Calculated properties

We ran DFT (r2SCAN) on CeB12H12 [No. 159] and found that its E_above_hull is 0.0 meV atom⁻¹, its cohesive energy of the solid is 4.57 eV per atom and its calculated density is 1.92 g/cm^3.